Simulation summary

| Crystal | Space group | System | Theory | net spin moment [μB per atom] | measured |
|---|---|---|---|---|---|
| MoS2 (molybdenum sulfide) | Pa-3, no. 205 | P = 2 GPa | rev-vdW-DF2 | 0.42 | - |
| LaFeSnN (lanthanum iron tin nitride) | P4/nmm, no. 129 | magnetic moments reversed on every other (100) plane | r2SCAN | 0.00 | - |
| LaCoO3 (lanthanum cobalt oxide) | Imma, no. 74 | P = 3 GPa | HSE06 | 0.00 | LaCoO3 (phase not stated): saturation moment per atom 0.12 μB (10 K, tensile-strained epitaxial film on LSAT(110), magnetization curve) |
| Na5CoSeO2 | P4/mmm, no. 123 | - | r2SCAN | 0.22 | - |